Calculated properties

CdAg$_2$TiS$_4$ [No. 82] by RS-DDH+SOC -> computed E$_g$ 2.05 eV